Formula; Space group; System; Method; Remark; Result
monoclinic hafnium dioxide; P21/c; defect pair of Zr replacing Hf and a vacant O site, oxygen site having 3 hafnium neighbours, mean distance 2.08 Å, excess of spin-up over spin-down worth 1 μB at charge +1 and 0 μB at charge 0, charge 0 relaxed to a metastable form; HISS; such values missed their lab check; "relaxation energy in charge state +1, from the equilibrium geometry of charge state 0 1.10 eV; electron–phonon coupling strength (Huang–Rhys factor) in charge state +1, from the geometry of charge state 0 34; effective phonon energy ħΩ in charge state +1, along the +1/0 configuration coordinate 27 meV; relaxation energy in charge state 0, from the equilibrium geometry of charge state +1 1.03 eV; electron–phonon coupling strength (Huang–Rhys factor) in charge state 0, from the geometry of charge state +1 32; effective phonon energy ħΩ in charge state 0, along the +1/0 configuration coordinate 26 meV"
elemental silicon (Si); -; Mn substitutional, M_tot = 4 μ_B at q = -1, M_tot = 5 μ_B at q = -2; DD-r2SCAN; such values missed their lab check; "relaxation energy in charge state -1, from the equilibrium geometry of charge state -2 0.10 eV; electron–phonon coupling strength (Huang–Rhys factor) in charge state -1, from the geometry of charge state -2 5.1; effective phonon energy ħΩ in charge state -1, along the -1/-2 configuration coordinate 19 meV; relaxation energy in charge state -2, from the equilibrium geometry of charge state -1 0.10 eV; electron–phonon coupling strength (Huang–Rhys factor) in charge state -2, from the geometry of charge state -1 5.1; effective phonon energy ħΩ in charge state -2, along the -1/-2 configuration coordinate 19 meV"